Simulation summary

Crystal	Symmetry	System	Functional	Result
Ge-III	-	under biaxial strain of +3% in the (100) plane	revPBE0	calculated Eg 1.31 eV
ZnRu2CrN	P4/mmm, tetragonal	-	DFT (PBEsol)	magnetic moment per atom 0.44 μB/atom